DFT results

- β-Ga2O3, carbon-on-oxygen substitution neighboring a vacancy on the oxygen sublattice (C_O–V_O), +1 charge state, S = 1/2, on a 3-fold coordinated O site (mean O–Ga distance 1.91 Å) and a 4-fold one (mean O–Ga distance 2.01 Å), near-Cs symmetry: r2SCAN on HSE06 geometries (remark: this charge is never the stable one) total carbon spin population 0.83 electrons, total gallium spin population 0.02 electrons, total oxygen spin population 0.14 electrons
- amorphous oxide with a metal composition of In:Ga:Zn = 1:1:2, O atom (bonded to 1 In and 3 Zn; 3.86 Å from the defect) at interstitial H (charge +1; as a hydroxyl; nearest metals Zn at 2.2 Å, Zn at 2.5 Å, In at 2.6 Å, In at 2.8 Å and In at 2.8 Å): LAK on r2SCAN geometries (remark: such values missed their lab check; a learned potential made the glass) electric quadrupole coupling constant C_Q of the O-17 nucleus -2.48 MHz
- amorphous Al2O3 with 7.2×10¹⁴ OH/cm², reaction [C6H5N]H* + Hf(NMe2)4 → [C6H5N]Hf(NMe2)3* + HNMe2 (Hf(NMe2)4 = tetrakis(dimethylamido)hafnium) at a full inhibitor layer of aniline (bound by aniline + OH* → C6H6N* + H2O; 4.5 per nm²), less one molecule per cell,, lateral cell area: 1.11 nm²: HSE06-D3(BJ)//r2SCAN+rVV10 (remark: not checked against measurements; one patch of a glass that a learned potential made; the slab has a lower form) ΔE‡ relative to the separated reactants 1.09 eV, activation energy from the adsorbed state 1.93 eV, reaction energy from the separated reactants to the adsorbed products 0.70 eV, ΔE_rxn (separated reactants → separated products) 0.44 eV
- bare Cu(111) versus amorphous HfO2 with 6.7 OH per nm², initial uptake of HfI4 after the inhibitor bis(dimethylamino)dimethylsilane (100 Pa; a layer with a one-molecule gap in each cell wherever it stays), precursor at 10 Pa: transition-state theory on optB88-vdW//r2SCAN+rVV10 (no better than guessing on published processes) (remark: r2SCAN+rVV10 missed its lab check on sticking probabilities; first steps on ideal surfaces, not a film's selectivity; one patch of a glass that a learned potential made; this approach missed its lab check on selectivity; uptake on Cu(111) may be too high; uptake on HfO2 is rough) log10[uptake rate on Cu(111) / uptake rate on HfO2] at 150 °C 0.0, log10[uptake rate on Cu(111) / uptake rate on HfO2] at 250 °C 0.0, log10[uptake rate on Cu(111) / uptake rate on HfO2] at 350 °C -0.8
- InGaZnO4 (#10), oxygen self-interstitial (O_i), no cation disorder, net spin moment per supercell 1 μB in charge state +1 and 0 μB in charge state 0: r2SCAN meta-GGA (remark: one charge would lose its carrier to a band; this method missed its lab check) donor level (+/0) above E_v -0.13 eV, donor level (+/0) below E_c 1.93 eV
- the gas-phase ligand exchange MoF5 + AlH3 → MoHF4 + AlH2F: collision theory for hard spheres 5 Å across (remark: not checked against measurements; no saddle was found, and the real rate may be far lower; the pair may be trapped as a complex) upper bound on log10(k_∞/cm³ molecule⁻¹ s⁻¹) at 100 °C -9.4, upper bound on log10(k_∞/cm³ molecule⁻¹ s⁻¹) at 200 °C -9.3, upper bound on log10(k_∞/cm³ molecule⁻¹ s⁻¹) at 300 °C -9.3, upper bound on log10(k_∞/cm³ molecule⁻¹ s⁻¹) at 400 °C -9.2
- gaseous NiCp(OH), name: (cyclopentadienyl)(hydroxo)nickel: ωB97X-D3(BJ) shortest Ni–C bond length (central atom to ligand) 2.151 Å, longest Ni(center)–C(ligand) distance 2.182 Å, interatomic distance d(Ni-O) 1.759 Å, Cp(centroid)–Ni–O 165 degrees
- 4H-SiC (P63mc), Pt on Si's site, on the hexagonal site of Si, net spin 0 μB at charge +2 and 1 μB at charge +1: HSE06 hybrid DFT double donor level (2+/+) above E_v 0.58 eV, double donor level (2+/+) below E_c 2.56 eV
- pair of neutral Y and Hf atoms in vacuum, lowest-energy state found, μ > 0 for Hf(δ+) polarity: scalar-relativistic r2SCAN electric dipole moment at an internuclear distance of 2.4 Å -0.30 D
- SiH2F* → SiHF* + H* on the Mo/Si-terminated (110) surface of tetragonal MoSi2: r2SCAN+rVV10//rev-vdW-DF2 (remark: not checked against measurements) ΔE_r (each adsorbed species calculated separately) -0.12 eV
- ZrO2 (P42/nmc), Ag on Zr's site, with the pure elements as reservoirs: HSE06 hybrid DFT (remark: a hybrid suits this metal reservoir poorly; not checked against measurements) defect formation energy at the valence band maximum (q = -3) 19.48 eV
- 2H-WSe2, molybdenum-on-tungsten substitution neighboring a vacancy on the selenium sublattice (Mo_W–V_Se), 2H polytype, at the measured lattice, charge 0, atom: Mo with 5 Se at 2.49 to 2.53 Å and 2 W at 3.09 Å, part of the defect: HSE06 ΔSCF on r2SCAN geometries (remark: such values missed their lab check, which had only other elements) Mo 3d XPS chemical shift vs. Mo on the W site (q = 0) 0.02 eV
- α-cristobalite SiO2(101) surface with 4.9 single silanol groups/nm², reaction O-H* + BMe3 → O-BMe2* + CH4 (first ligand exchange), periodic cell with a 1.63 nm² cross section: r2SCAN+rVV10 (remark: this method missed its lab check on barriers) energy barrier relative to the adsorbed reactants 0.94 eV, saddle-point energy relative to the reactant asymptote 0.54 eV, reverse energy barrier from the product state before desorption 2.23 eV, overall activation energy (maximum energy increase from any state to any later state, including desorption) 0.94 eV
- CH3NCH2 adsorbate on Rh(111): optB88-vdW//rev-vdW-DF2 (remark: the same calculation in rev-vdW-DF2 missed its lab check on binding energies) adsorption Gibbs free energy ΔG_ads(T, p) at T = 200 °C and p = 10 Pa, harmonic approximation -0.36 eV, adsorption Gibbs free energy ΔG_ads(T, p) at T = 300 °C and p = 10 Pa, harmonic approximation -0.08 eV, adsorption Gibbs free energy ΔG_ads(T, p) at T = 400 °C and p = 10 Pa, harmonic approximation 0.19 eV
- bare RuAl(110) surface, surface Al atom (bonded to 6 Ru and 3 Al, and to Cl of the adsorbate; level with the adsorbate-free surface's top heavy atom; one of 2 alike) beside reacted WCl5 (split into Cl3W (on Al and Ru) and 2 × Cl (on Al and Ru)), θ = 1.00 nm⁻²: PBEsol ΔSCF on r2SCAN+rVV10 geometries (remark: its lab check passed, but had no case like this; other products may be lower) Al 2p3/2 relative binding energy (substrate line set to zero) 0.62 eV
- aqueous-phase reaction of F⁻ with SiH2F-SiH3 (Si cluster model) that breaks the Si-Si bond, with 3 extra explicit water molecules and 1 M etchant, via an associative route: ωB97M-V/SMD//B3LYP-D4 (remark: this method missed its lab check) product-complex free energy at 25 °C, referenced to the free reactants -108.6 kJ/mol
- the gas-phase dissociative electron attachment e⁻ + HN3 → NNN⁻ + H, parent molecule: hydrazoic acid: ωB97M-V//ωB97X-D3(BJ) (remark: not checked against measurements) thermochemical threshold at 0 K 1.26 eV
- regular Al-O bond near the a-Al2O3/a-InGaZn4O7 interface, 1.3 Å into the amorphous Al2O3 from interface 2, total charge 0, reaction: Al-O + H2 → Al-H + H-O: r2SCAN meta-GGA (remark: one path at one site in one model; not checked against measurements) ΔE_rxn 2.03 eV
- WOF4* + B* -> WOF3* + BF* on W (110): harmonic transition-state theory on r2SCAN+rVV10//rev-vdW-DF2 (remark: the same calculation in rev-vdW-DF2 missed its lab check on barriers) 200 °C forward rate constant per site at unit coverages, log10(k/s⁻¹) 4.2, 300 °C forward rate constant per site at unit coverages, log10(k/s⁻¹) 5.8, 400 °C forward rate constant per site at unit coverages, log10(k/s⁻¹) 7.0, log10 of the backward rate constant in site⁻¹ s⁻¹ at 300 °C and unit coverages -4.1
- molecular O2 interstitial defect in amorphous GaZnO (Ga/Zn = 1/1), void-adjacent site where it sits as triplet O2 in charge state 0, neither O bonded to a metal: HSE06 (relaxed in HSE06) (remark: a learned potential made the glass; not checked against measurements, and a related check on crystals missed; one site in one model; includes a lasting rearrangement of the glass) transition level (0/2-) below E_c 1.08 eV, double acceptor level (-/2-) below E_c 1.47 eV
- dissociation of adsorbed CH2NH2 into adsorbed CHNH2 and H on the Co/Si-terminated CoSi(100) surface: optB88-vdW//rev-vdW-DF2 (remark: the same calculation in rev-vdW-DF2 missed its lab check; the barrier may be too low, as DFT didn't follow the whole path) barrier height from the adsorbed reactant to the transition state 1.07 eV
- Cu (#225), Ag-Cl complex formed by replacing two Cu atoms with one Ag and one Cl, 108-site supercell, 2.82 Å apart, on lattice sites 2.53 Å apart, sharing no host neighbours: r2SCAN meta-GGA (remark: this method missed its lab check on indium's pairs in Cu and Ag) binding energy of the complex (positive if association is favoured) 0.117 eV
- adsorbed TiCl4 on an unsupported MoSe2 monolayer, molecular adsorption, coverage 0.66 nm⁻²: RPBE-D3//r2SCAN+rVV10 (remark: not checked against measurements) adsorption energy E_ads (negative = exothermic) -0.50 eV
- gas-phase dissociative electron attachment e⁻ + Nb(NtBu)H2 → Nb(NtBu)H⁻ + H: B2GP-PLYP-D3(BJ)//ωB97X-D3(BJ) (remark: not checked against measurements; a ground state's spin is unsure) thermochemical threshold at 0 K 2.31 eV